First-principles data

Formula	System	Functional	Remark	Result
melt-quenched amorphous InGaZnO₄ (quench rate 270 K/ps)	In atom (bonded to 6 O at 2.06 to 2.52 Å), undefected host, quenched structure no. 8	r2SCAN	such values missed their lab check, which had only other elements; a learned potential made the glass	¹¹⁵In NMR quadrupolar coupling parameter C_Q 220 MHz; ηQ 0.58
Mo(110), with half a layer of O in threefold hollows (2×1)	C atom (bonded to 3 H and C; one of 2 alike) of intact adsorbed 3-hexyne, coverage 0.89 per nm²	RPBE ΔSCF on r2SCAN+rVV10 geometries	not checked against measurements; a bond of the surface opens	core-level C 1s binding-energy shift (relative to C bonded to 3 H and C in gaseous hexyne, after adding the adsorbate-free surface's work function) -1.19 eV